CaSiTeO6 (P21/c) by HSE06 hybrid DFT => lattice thermal conductivity along the a axis at room temperature from the Boltzmann transport equation with HSE06 2.36 W/(m·K), κ_lat along the b axis at room temperature from the phonon Boltzmann equation in HSE06 2.72 W/(m·K), c-axis κl at room temperature obtained by solving the BTE at the HSE06 level 3.08 W/(m·K), HSE06 BTE mean free path Λ50 at 50% thermal conductivity accumulation at room temperature 16.3 nm, HSE06-BTE average κ_lat at room temperature with no isotope scattering 2.73 W/(m·K), fraction of the scattering of heat-carrying phonons arising from four-phonon (4ph) processes in an HSE06 Boltzmann transport calculation at room temperature 11.9 %
Na3Au5S4 (R-3m) by HSE06 hybrid DFT => lattice thermal conductivity along the a axis at room temperature from the Boltzmann transport equation with HSE06 0.76 W/(m·K), κ_lat along the b axis at room temperature from the phonon Boltzmann equation in HSE06 0.76 W/(m·K), c-axis κl at room temperature obtained by solving the BTE at the HSE06 level 1.90 W/(m·K), HSE06 BTE mean free path Λ50 at 50% thermal conductivity accumulation at room temperature 12.3 nm, HSE06-BTE average κ_lat at room temperature with no isotope scattering 1.14 W/(m·K), fraction of the scattering of heat-carrying phonons arising from four-phonon (4ph) processes in an HSE06 Boltzmann transport calculation at room temperature 18.0 %
Ba2CuO3 (Immm) by HSE06 hybrid DFT (remark: without scattering by spins) => lattice thermal conductivity along the a axis at room temperature from the Boltzmann transport equation with HSE06 4.76 W/(m·K), κ_lat along the b axis at room temperature from the phonon Boltzmann equation in HSE06 5.98 W/(m·K), c-axis κl at room temperature obtained by solving the BTE at the HSE06 level 4.98 W/(m·K), HSE06-BTE average κ_lat at room temperature with no isotope scattering 5.26 W/(m·K), phonon thermal conductivity in the direction of highest conductivity at room temperature from HSE06 Boltzmann transport calculations 5.98 W/(m·K)
Sm2GeO5 (Pnma) by HSE06 hybrid DFT => lattice thermal conductivity along the a axis at room temperature from the Boltzmann transport equation with HSE06 4.66 W/(m·K), κ_lat along the b axis at room temperature from the phonon Boltzmann equation in HSE06 7.24 W/(m·K), c-axis κl at room temperature obtained by solving the BTE at the HSE06 level 3.78 W/(m·K), HSE06 BTE mean free path Λ50 at 50% thermal conductivity accumulation at room temperature 60.6 nm, HSE06-BTE average κ_lat at room temperature with no isotope scattering 5.28 W/(m·K), fraction of the scattering of heat-carrying phonons arising from four-phonon (4ph) processes in an HSE06 Boltzmann transport calculation at room temperature 4.1 %
Ca3Ta2Nb4O12 (Pmm2) by HSE06 hybrid DFT => lattice thermal conductivity along the a axis at room temperature from the Boltzmann transport equation with HSE06 26.62 W/(m·K), κ_lat along the b axis at room temperature from the phonon Boltzmann equation in HSE06 8.64 W/(m·K), c-axis κl at room temperature obtained by solving the BTE at the HSE06 level 29.58 W/(m·K), HSE06 BTE mean free path Λ50 at 50% thermal conductivity accumulation at room temperature 96.5 nm, HSE06-BTE average κ_lat at room temperature with no isotope scattering 21.98 W/(m·K), fraction of the scattering of heat-carrying phonons arising from four-phonon (4ph) processes in an HSE06 Boltzmann transport calculation at room temperature 3.2 %
MgZn7O8 (P3m1) by HSE06 hybrid DFT => lattice thermal conductivity along the a axis at room temperature from the Boltzmann transport equation with HSE06 33.26 W/(m·K), κ_lat along the b axis at room temperature from the phonon Boltzmann equation in HSE06 33.26 W/(m·K), c-axis κl at room temperature obtained by solving the BTE at the HSE06 level 37.25 W/(m·K), HSE06 BTE mean free path Λ50 at 50% thermal conductivity accumulation at room temperature 205.3 nm, HSE06-BTE average κ_lat at room temperature with no isotope scattering 37.24 W/(m·K), fraction of the scattering of heat-carrying phonons arising from four-phonon (4ph) processes in an HSE06 Boltzmann transport calculation at room temperature 9.0 %
BeB2S4 (Pc) by HSE06 hybrid DFT => lattice thermal conductivity along the a axis at room temperature from the Boltzmann transport equation with HSE06 43.39 W/(m·K), κ_lat along the b axis at room temperature from the phonon Boltzmann equation in HSE06 49.30 W/(m·K), c-axis κl at room temperature obtained by solving the BTE at the HSE06 level 59.10 W/(m·K), HSE06 BTE mean free path Λ50 at 50% thermal conductivity accumulation at room temperature 214.2 nm, HSE06-BTE average κ_lat at room temperature with no isotope scattering 52.34 W/(m·K), fraction of the scattering of heat-carrying phonons arising from four-phonon (4ph) processes in an HSE06 Boltzmann transport calculation at room temperature 2.4 %
Sr4BiO7 (P21) by HSE06 hybrid DFT (remark: without scattering by spins) => lattice thermal conductivity along the a axis at room temperature from the Boltzmann transport equation with HSE06 1.80 W/(m·K), κ_lat along the b axis at room temperature from the phonon Boltzmann equation in HSE06 1.50 W/(m·K), c-axis κl at room temperature obtained by solving the BTE at the HSE06 level 1.74 W/(m·K), HSE06-BTE average κ_lat at room temperature with no isotope scattering 1.67 W/(m·K), phonon thermal conductivity in the direction of highest conductivity at room temperature from HSE06 Boltzmann transport calculations 1.82 W/(m·K)